Simulation summary

PBEsol on rescaled r2SCAN geometries run on Mo₂C [Pbcn], B at a vacancy trap on the Mo sublattice, B next to 1 C and 4 Mo, including the vacancy's formation, B taken from α-rhombohedral B, removed Mo referred to the pure element (remark: not checked against measurements) finished: solution energy without ZPE correction = 2.63 eV
PBEsol on r2SCAN geometries run on Ru₂Al₃ [I4/mmm], Os-on-Ru substitution, rich limits set by the pure elements or spontaneous vacancies, ignoring other compounds (remark: not checked against measurements) finished: defect formation energy of dissolved Os, Ru-rich chemical potentials, bulk Os reference = 0.54 eV, defect formation energy of dissolved Os, Al-rich chemical potentials, bulk Os reference = -1.14 eV
HSE06 on r2SCAN geometries run on Co atom dissolved interstitially in amorphous Ta₂O₅, charge +1, Fermi level at mid-gap, mean over cells' lowest sites (remark: not checked against measurements; a learned potential made the glass) finished: E_sol (ref. free Co atom) = -3.77 eV
rev-vdW-DF2 on r2SCAN+rVV10 geometries run on amorphous SnO2, one Ne atom, at one cell's lowest site, centred 2.35 Å from the nearest atom of the undisturbed glass, closest contact Ne to O 2.45 Å (remark: not checked against measurements; a learned potential made the glass) finished: solution energy E_sol (gas-phase reference, negative = bound) = 0.71 eV
r²SCAN run on an extra W atom in amorphous GeSe, charge +4, Fermi level at mid-gap, mean over cells' lowest sites (remark: not checked against measurements; a learned potential made the glass) finished: heat of solution relative to bulk W = 2.63 eV, E_sol (ref. free W atom) = -5.29 eV
optB86b-vdW on r2SCAN geometries run on RuTi [Pm-3m], Ga-on-Ti substitution (remark: not checked against measurements) finished: solution energy of Ga relative to bulk Ga and bulk Ti = 0.20 eV
r²SCAN run on P atom dissolved interstitially in amorphous Ta₄₀W₃₅Si₂₅, relaxed from the largest voids, mean over sites (remark: not checked against measurements; a learned potential made the glass; the glass settled further at some sites) finished: heat of solution relative to bulk P = -0.62 eV
RPBE on rescaled r2SCAN geometries run on Ti2N [P42/mnm], P trapped at a vacancy of N, P next to 6 Ti, including the vacancy's formation, P taken from PH3 with release of H2, removed N referred to the pure element (remark: not checked against measurements) finished: solution energy without ZPE correction = 2.70 eV, dissolution energy with r2SCAN zero-point correction = 2.56 eV
r²SCAN run on amorphous SiO₂ (densified) containing one interstitial Mo atom, charge +1, Fermi level at mid-gap, mean over cells' lowest sites (remark: not checked against measurements; the glass is a bond-switching model) finished: heat of solution relative to bulk Mo = 4.14 eV, E_sol (ref. free Mo atom) = -1.48 eV
RPBE on r2SCAN geometries run on Ni2Al3 [P-3m1], Ta on Al's site, the lowest of the inequivalent sites (remark: not checked against measurements) finished: solution energy of Ta relative to bulk Ta and bulk Al = 1.48 eV
PBEsol on r2SCAN geometries run on CoSi2 [Fm-3m], K on Co's site (remark: not checked against measurements) finished: solution energy of K relative to bulk K and bulk Co = 6.87 eV
PBEsol on rescaled r2SCAN geometries run on TaSi₂ [P6₂22], S at a vacancy trap on the Si sublattice, S next to 5 Ta and 7 Si, including the vacancy's formation, S taken from H2S with release of H2, removed Si referred to the pure element (remark: not checked against measurements) finished: solution energy without ZPE correction = 1.05 eV, dissolution energy with r2SCAN zero-point correction = 0.96 eV
r²SCAN run on TiSi2 [Cmcm], In on Si's site, the lowest of the inequivalent sites (remark: not checked against measurements) finished: solution energy of In relative to bulk In and bulk Si = 1.22 eV
PBEsol on r2SCAN geometries run on TiSi [Pnma], interstitial Co (remark: not checked against measurements) finished: dissolution energy of Co, referenced to bulk Co = 1.41 eV
HSE06 on r2SCAN geometries run on extra silver atom in porous organosilicate glass (SiCOH) with a 2:3 methyl-to-Si ratio, charge 0, mean over cells' lowest sites (remark: not checked against measurements; the glass is a bond-switching model) finished: E_sol (ref. free Ag atom) = 0.05 eV
RPBE on r2SCAN geometries run on NiSi₂ [Fm-3m], Co-on-Si substitution, rich limits set by the pure elements or spontaneous vacancies, ignoring other compounds (remark: not checked against measurements) finished: defect formation energy of dissolved Co, Ni-rich chemical potentials, bulk Co reference = -0.46 eV, defect formation energy of dissolved Co, Si-rich chemical potentials, bulk Co reference = 0.01 eV
r²SCAN run on WC [P-6m2], Ga-on-W substitution (remark: not checked against measurements) finished: solution energy of Ga relative to bulk Ga and bulk W = 4.83 eV
r²SCAN run on RuSi [Pm-3m], Sn-on-Si substitution (remark: not checked against measurements) finished: solution energy of Sn relative to bulk Sn and bulk Si = 2.22 eV
r2SCAN+rVV10 on rescaled r2SCAN geometries run on AuAl2 [Fm-3m], interstitial He, most stable site, He next to 8 Al and 6 Au, He taken from He gas (remark: not checked against measurements) finished: solution energy without ZPE correction = 1.05 eV, dissolution energy with r2SCAN zero-point correction = 1.14 eV
optB86b-vdW on r2SCAN geometries run on ZrB₂ [P6/mmm], Ge-on-Zr substitution (remark: not checked against measurements; may not be converged with the cell's size) finished: solution energy of Ge relative to bulk Ge and bulk Zr = 6.12 eV
optB86b-vdW on r2SCAN geometries run on Nb₄N₃ [I4/mmm], La-on-Nb substitution, the lowest of the inequivalent sites (remark: not checked against measurements) finished: solution energy of La relative to bulk La and bulk Nb = 1.69 eV
PBEsol on r2SCAN geometries run on Mo atom dissolved interstitially in amorphous Al₃O₃N, charge +1, Fermi level at mid-gap, mean over cells' lowest sites (remark: not checked against measurements; a learned potential made the glass) finished: heat of solution relative to bulk Mo = 3.72 eV, E_sol (ref. free Mo atom) = -3.40 eV
r²SCAN run on Ir atom dissolved interstitially in amorphous Al₂SiO₅, charge -1, Fermi level at mid-gap, mean over cells' lowest sites (remark: not checked against measurements; a learned potential made the glass) finished: heat of solution relative to bulk Ir = 4.51 eV, E_sol (ref. free Ir atom) = -2.59 eV
r2SCAN on rescaled RPBE geometries run on Fe [Im-3m], Cl interstitial defect, ferromagnetic, most stable site, Cl taken from HCl with release of H2 (remark: not checked against measurements; the small cell strains the interstitial, raising its energy; this functional tends to overestimate metals' moments) finished: solution energy without ZPE correction = 4.73 eV, heat of solution with the ZPE correction calculated in RPBE = 4.74 eV